r²SCAN predicts that the (0001) CsNbTeO6 surface (P312, trigonal) has an IP of 5.36 eV.
HSE06 predicts that Rb4LiSc2CuP4 (Pmm2, orthorhombic) has a computed Eg (direct) of 1.76 eV and a computed E_gap with SO coupling of 1.49 eV.